{"formula": "H_i near the a-La2O3/a-SiO2 interface", "case": "1.6 Å into the amorphous La2O3 from interface 2, bonded to 1 La + 1 O at charge +1, bonded to 3 La at charge -1", "xc": "DFT (r2SCAN)", "remark": "one site in one model; shallow levels aren't counted", "stable charge state q at EF = EV (amorphous La2O3) [e]": 1, "equilibrium defect charge in the n-type limit, EF = EC of amorphous La2O3 [e]": -1}